Calculated properties

| Crystal | Symmetry | Method | Result |
|---|---|---|---|
| monoclinic BaBiAuSe<sub>3</sub> | P2<sub>1</sub>/m | r2SCAN+rVV10 | m*<sub>DOS</sub> (electrons) 0.49 m_e; CB effective density of states at 300 K 8.7e+18 cm⁻³; spacing of the two lowest CBs 0.44 eV; effective mass (holes) 1.1 m_e; density-of-states mass m<sub>d</sub>* for holes 2.9 m_e; effective density of states for holes at T = 300 K 1.2e+20 cm⁻³ |
| triclinic KLi<sub>3</sub>TiO<sub>4</sub> | P-1 | DFT (r2SCAN) | m*<sub>DOS</sub> (electrons) 17 m_e; CB effective density of states at 300 K 1.7e+21 cm⁻³; spacing of the two lowest CBs 0.00 eV; effective mass (holes) 5.9 m_e; density-of-states mass m<sub>d</sub>* for holes 6.6 m_e; effective density of states for holes at T = 300 K 4.2e+20 cm⁻³ |
| triclinic Cs<sub>4</sub>CuGe<sub>2</sub>O<sub>7</sub> | P-1 | DFT (r2SCAN) | m*<sub>DOS</sub> (electrons) 15 m_e; CB effective density of states at 300 K 1.4e+21 cm⁻³; ΔE to next CB (same spin) 0.97 eV; density-of-states mass m<sub>d</sub>* for holes 15 m_e; effective density of states for holes at T = 300 K 1.5e+21 cm⁻³; valence-band separation E<sub>v1</sub> − E<sub>v2</sub> within the VBM spin channel 0.79 eV |
| Na2ZnGaF8 | Cmmm | DFT (r2SCAN) | m*<sub>DOS</sub> (electrons) 25 m_e; CB effective density of states at 300 K 3.2e+21 cm⁻³; effective mass (holes) 13 m_e; density-of-states mass m<sub>d</sub>* for holes 12 m_e; effective density of states for holes at T = 300 K 1.1e+21 cm⁻³; valence-band separation E<sub>v1</sub> − E<sub>v2</sub> within the VBM spin channel 0.00 eV |
| monoclinic Ba<sub>4</sub>Mn<sub>3</sub>PuO<sub>12</sub> | C2/m | r2SCAN+U | m*<sub>DOS</sub> (electrons) 8.7 m_e; CB effective density of states at 300 K 6.4e+20 cm⁻³; ΔE to next CB (same spin) 0.10 eV; effective mass (holes) 7.1 m_e; density-of-states mass m<sub>d</sub>* for holes 6.3 m_e; effective density of states for holes at T = 300 K 4e+20 cm⁻³ |
| monoclinic RbNaNpCl<sub>5</sub> | C2/c | r2SCAN+rVV10 | m*<sub>DOS</sub> (electrons) 18 m_e; CB effective density of states at 300 K 1.9e+21 cm⁻³; ΔE to next CB (same spin) 0.00 eV; E<sub>CBM</sub>(opposite spin) − E<sub>CBM</sub> 0.77 eV; effective mass (holes) 12 m_e; density-of-states mass m<sub>d</sub>* for holes 6.3 m_e |
| monoclinic C<sub>12</sub>H<sub>13</sub>IN<sub>2</sub>O<sub>4</sub> | P2<sub>1</sub> | r2SCAN+rVV10 | m*<sub>DOS</sub> (electrons) 7.2 m_e; CB effective density of states at 300 K 4.8e+20 cm⁻³; spacing of the two lowest CBs 0.00 eV; effective mass (holes) 3.2 m_e; density-of-states mass m<sub>d</sub>* for holes 5.8 m_e; effective density of states for holes at T = 300 K 3.5e+20 cm⁻³ |
| monoclinic ZrNbO<sub>4</sub> | C2/m | DFT (r2SCAN) | m*<sub>DOS</sub> (electrons) 1.6 m_e; CB effective density of states at 300 K 5.1e+19 cm⁻³; spacing of the two lowest CBs 1.02 eV; effective mass (holes) 2.6 m_e; density-of-states mass m<sub>d</sub>* for holes 7.0 m_e; effective density of states for holes at T = 300 K 4.7e+20 cm⁻³ |
| K3Ce2TiS6 | C2/m | r2SCAN+rVV10 | m*<sub>DOS</sub> (electrons) 3.1 m_e; CB effective density of states at 300 K 1.4e+20 cm⁻³; ΔE to next CB (same spin) 0.05 eV; density-of-states mass m<sub>d</sub>* for holes 26 m_e; effective density of states for holes at T = 300 K 3.3e+21 cm⁻³; valence-band separation E<sub>v1</sub> − E<sub>v2</sub> within the VBM spin channel 0.03 eV |
| cubic Cd<sub>3</sub>ZnS<sub>4</sub> | P-43m | DFT (r2SCAN) | m*<sub>DOS</sub> (electrons) 0.17 m_e; CB effective density of states at 300 K 1.7e+18 cm⁻³; spacing of the two lowest CBs 2.07 eV; effective mass (holes) 0.94 m_e; density-of-states mass m<sub>d</sub>* for holes 2.6 m_e; effective density of states for holes at T = 300 K 1.1e+20 cm⁻³ |
| Sr3CoRuO6 | C2/c | r2SCAN+U | m*<sub>DOS</sub> (electrons) 7.2 m_e; CB effective density of states at 300 K 4.8e+20 cm⁻³; ΔE to next CB (same spin) 0.02 eV; effective mass (holes) 14 m_e; density-of-states mass m<sub>d</sub>* for holes 12 m_e; effective density of states for holes at T = 300 K 1e+21 cm⁻³ |
| Nb3SeCl7 | P3m1 | r2SCAN+rVV10 | m*<sub>DOS</sub> (electrons) 5.6 m_e; CB effective density of states at 300 K 3.3e+20 cm⁻³; spacing of the two lowest CBs 0.67 eV; effective mass (holes) 8.3 m_e; density-of-states mass m<sub>d</sub>* for holes 10 m_e; effective density of states for holes at T = 300 K 8.3e+20 cm⁻³ |
| H₄KO₅Sb | P1̄ | DFT (r2SCAN) | m*<sub>DOS</sub> (electrons) 0.48 m_e; CB effective density of states at 300 K 8.4e+18 cm⁻³; spacing of the two lowest CBs 2.21 eV; effective mass (holes) 5.6 m_e; density-of-states mass m<sub>d</sub>* for holes 9.6 m_e; effective density of states for holes at T = 300 K 7.5e+20 cm⁻³ |
| RbLiAg2Br4 | I222 | r2SCAN+rVV10 | m*<sub>DOS</sub> (electrons) 0.44 m_e; CB effective density of states at 300 K 7.4e+18 cm⁻³; spacing of the two lowest CBs 2.35 eV; effective mass (holes) 0.73 m_e; density-of-states mass m<sub>d</sub>* for holes 0.74 m_e; effective density of states for holes at T = 300 K 1.6e+19 cm⁻³ |
| monoclinic BaCe(PO<sub>4</sub>)<sub>2</sub> (barium cerium(IV) phosphate) | C2/c | DFT (r2SCAN) | m*<sub>DOS</sub> (electrons) 38 m_e; CB effective density of states at 300 K 5.8e+21 cm⁻³; spacing of the two lowest CBs 0.00 eV; effective mass (holes) 3.5 m_e; density-of-states mass m<sub>d</sub>* for holes 4.8 m_e; effective density of states for holes at T = 300 K 2.6e+20 cm⁻³ |
| rhombohedral KPb<sub>2</sub>InCl<sub>6</sub> | R3 | r2SCAN+rVV10 | m*<sub>DOS</sub> (electrons) 6.9 m_e; CB effective density of states at 300 K 4.6e+20 cm⁻³; spacing of the two lowest CBs 0.37 eV; effective mass (holes) 2.6 m_e; density-of-states mass m<sub>d</sub>* for holes 2.5 m_e; effective density of states for holes at T = 300 K 1e+20 cm⁻³ |